SrGeTeS₆ in P312, #149 by DFT-LDA (remark: doubtful: the gap is so narrow that the bands may be crossed or inverted) => calculated bandgap energy 0.04 eV
magnesium titanium trioxide in P4mm, #99, at 5 gigapascals by GW (G0W0@PBE) => calculated bandgap energy 4.34 eV [experimental value: MgTiO3 (R-3) at ambient pressure: band gap 3.7 eV (298 K)]
Sn₃S₅Se in P3m1, #156, [0001] axis strained uniaxially by +3% by PBE+D3(BJ) => volume 23.5 Å^3/atom
ZrMoN₂ in P3̄m1, #164 by DFT (PBEsol) (remark: without LO-TO splitting) => top zone-centre optical mode 572 cm-1
ordered Zr₀.₅Ti₀.₅O₂ in R3̄m, #166, at 6 gigapascals by DFT (PBEsol) => volume 9.8 Å^3/atom
In2AlSb2As in Imm2 by hybrid DFT (HSE06) => calculated bandgap energy 0.73 eV
InGaNSb in P3m1, #156, +2% (0001) biaxial strain by DFT (PBEsol) => perpendicular strain ε⊥ along the (0001) normal -1.233 %
InAlAsSb in Pmm2, #25 by PET-OMAD-S+D3(BJ) (machine-learned potential) => volume 27.5 Å^3/atom
TaMo in Cmmm, +3.6% shear strain between [100] and [010] by DFT (PBEsol) => electronic density of states near the Fermi level (within about 0.2 eV) 0.715 states/eV per atom, mean carrier speed at the Fermi energy 6.581 10⁵ m/s
ZrSSe in C2/m, #12 by DFT-LDA => harmonic mean of the directional hole effective masses 0.293 m0
CuCo₂ in P6̄m2, #187 by MACE-MPA-0 (machine-learned potential) => shear modulus (VRH average) 71.15 GPa, VRH Young's modulus 187.1 GPa, elastic stiffness constant C11 290.6 GPa, elastic stiffness constant C12 153.3 GPa, elastic stiffness constant C13 81.14 GPa, elastic stiffness constant C33 308.6 GPa
WMoTe₂S₂, ultrathin sheet by PBE+SOC => work function Φ 4.82 eV
gallium monosulfide, ultrathin sheet by HSE06@PBE => calculated direct band gap 3.237 eV
Y5InN6 in P2/m by PET-MAD-S 1.6 (machine-learned potential) => bulk modulus K 156 GPa
Sr2HfRuO6 in C2/m, +4.5% biaxial strain in the (001) plane, other dimensions held by DFT (r2SCAN) => average nearest-neighbor distance ⟨dNN⟩ 2.175 Å, distance from strontium to the closest atom in its first coordination shell 2.679 Å, maximum distance from Sr to its first-shell neighbors 3.111 Å
ordered Sn₀.₂₅Si₀.₇₅C in Amm2, #38, [001] axis strained uniaxially by +3% by PET-OMat-S (machine-learned potential) => volume 12.1 Å^3/atom